First-principles data

Compound & Symmetry & Theory & Result \\
\hline
tetragonal Hf3Y2CaTe3 & No. 139 & r²SCAN & D_calc 7.78 g/cc; energy above the convex hull of competing phases 70 meV per atom; atomization energy per atom 5.07 eV atom⁻¹; N(EF) 0.37 per eV per atom \\
tetragonal NbAu2AgTe4 & No. 111 & r2SCAN+rVV10 & V/N 30 Å3/atom \\